{"formula": "MgGa2Te4", "sg": "Ama2, no. 40", "xc": "DFT-r2SCAN", "Hill-averaged shear modulus GH [GPa]": 16.08, "Hill-averaged Young's modulus [GPa]": 40.73, "Poisson's ratio from the Hill-averaged bulk and shear moduli": 0.267, "longitudinal sound velocity vl (polycrystalline) [km/s]": 3.215, "transverse acoustic velocity vT in polycrystalline form [km/s]": 1.813}
{"formula": "CaZrSO6", "sg": "P312", "xc": "PET-OMat-S (machine-learned potential)", "Hill-averaged shear modulus GH [GPa]": 48.68, "Hill-averaged Young's modulus [GPa]": 126.7, "elastic stiffness constant C11 [GPa]": 248.5, "elastic stiffness constant C12 [GPa]": 135.2, "elastic stiffness constant C13 [GPa]": 45.20, "elastic stiffness constant C33 [GPa]": 119.5}
{"formula": "Hg3S2Se", "sg": "P-4m2, no. 115", "xc": "MACE-MPA-0 (machine-learned potential)", "Hill-averaged shear modulus GH [GPa]": 14.10, "Hill-averaged Young's modulus [GPa]": 38.32, "elastic stiffness constant C11 [GPa]": 69.94, "elastic stiffness constant C12 [GPa]": 23.93, "elastic stiffness constant C13 [GPa]": 40.45, "elastic stiffness constant C33 [GPa]": 56.15}
{"formula": "Ru4PtCu3Al8", "sg": "Amm2, no. 38", "xc": "PET-OMat-S (machine-learned potential)", "Hill-averaged shear modulus GH [GPa]": 80.58, "Hill-averaged Young's modulus [GPa]": 207.1, "Poisson's ratio from the Hill-averaged bulk and shear moduli": 0.285, "longitudinal sound velocity vl (polycrystalline) [km/s]": 5.905, "transverse acoustic velocity vT in polycrystalline form [km/s]": 3.238, "θD from the mean sound velocity [K]": 450.5}
{"formula": "FeCo2Al3", "sg": "I4/mmm, no. 139", "xc": "EAM (force field)", "Hill-averaged shear modulus GH [GPa]": 36.97, "Hill-averaged Young's modulus [GPa]": 101.2, "elastic stiffness constant C11 [GPa]": 204.5, "elastic stiffness constant C12 [GPa]": 63.09, "elastic stiffness constant C13 [GPa]": 119.0, "elastic stiffness constant C33 [GPa]": 142.3}
{"formula": "NaHS", "sg": "P21/m, no. 11", "xc": "DFT-r2SCAN", "Hill-averaged shear modulus GH [GPa]": 11.03, "Hill-averaged Young's modulus [GPa]": 28.52, "Poisson's ratio from the Hill-averaged bulk and shear moduli": 0.293, "longitudinal sound velocity vl (polycrystalline) [km/s]": 4.539, "transverse acoustic velocity vT in polycrystalline form [km/s]": 2.456}
{"formula": "Ag3HgSe2", "sg": "R32", "xc": "SevenNet-l3i5 (machine-learned potential)", "remark": "doubtful: it relaxed to a cell whose proportions differ from the given one's by over 8%", "Hill-averaged shear modulus GH [GPa]": 4.44, "Hill-averaged Young's modulus [GPa]": 12.92, "elastic stiffness constant C11 [GPa]": 51.27, "elastic stiffness constant C12 [GPa]": 36.41, "elastic stiffness constant C13 [GPa]": 48.19, "elastic stiffness constant C33 [GPa]": 96.26}
{"formula": "Ba2CdO3", "sg": "I4/mmm, no. 139", "case": "on the lattice of Sr2CdO3", "xc": "DFT-r2SCAN", "Hill-averaged shear modulus GH [GPa]": 31.42, "Hill-averaged Young's modulus [GPa]": 88.02, "elastic stiffness constant C11 [GPa]": 188.4, "elastic stiffness constant C12 [GPa]": 141.9, "elastic stiffness constant C13 [GPa]": 98.80}